Simulation summary

(2H)_O in low-density a-InGaZnO4 (density 5.24 g/cm³) (mean over sites) was studied in HISS (remark: a learned potential made the glass; not checked against measurements), where its (0/+2) defect level below the bottom of the conduction band equals -0.01 eV and its energy separation E_C − E_T for the +2/0 transition, each charge state having made any downhill hop equals 0.11 eV.

a-InGaZnO (In:Ga:Zn = 2:1:2) with one O atom replaced by Cl (at an O site originally bonded to Ga at 1.80 Å, Zn at 1.96 Å, In at 2.10 Å) was studied in HSE (remark: a learned potential made the glass; not checked against measurements; one site in one model), where its (−1/+1) defect level below the bottom of the conduction band equals -1.95 eV.